## SiO$_2$/4H-SiC structure with polar interfaces, interstitial H (charge 0; spin moment 1 μB; 0.6 Å into the amorphous SiO2 from the interface at the Si face (0001) of 4H-SiC; nearest its centre are H at 0.0 Å, Si at 1.5 Å and C at 2.6 Å) in a stack
PBEsol on HSE06 geometries results
remark: atoms' shifts narrowly missed their lab check; one small model of the interface
defect-induced initial-state C 1s core-level shift for one atom 2.8 Å from the defect center: -0.24 eV
defect-induced initial-state O 1s core-level shift for one atom 2.8 Å from the defect center: 0.00 eV
defect-induced initial-state O 1s core-level shift for one atom 2.9 Å from the defect center: -0.04 eV
initial-state contribution to the defect-induced O 1s binding-energy shift ΔE$_B$, averaged over 2 atoms at a distance of 3.1 Å from the defect center: -0.01 eV
initial-state contribution to the defect-induced Si 2p binding-energy shift ΔE$_B$, averaged over 2 atoms at a distance of 3.2 Å from the defect center: -0.02 eV
initial-state contribution to the defect-induced Si 2p binding-energy shift ΔE$_B$, averaged over 2 atoms at a distance of 3.3 Å from the defect center: 0.03 eV